formula  theory  result
LiPb (10-11) on a Bi$_{2}$Se$_{3}$O$_{10}$ (11-1) substrate  r²SCAN+rVV10  minimum interfacial distance 1.88 Å; interface dipole (ID) -1.12 eV
HfC (100) on a NdAlO$_{3}$ (01-12) substrate  r²SCAN+rVV10  minimum interfacial distance 2.05 Å